Calculated properties

1. oxygen on a monolayer of Ru on Pt(111), after 1 L of O2 at 600 K: PET-MAD (a learned potential) E_ad of the most recently adsorbed O atoms -4.16 eV, ⟨E_ads(O)⟩ -4.19 eV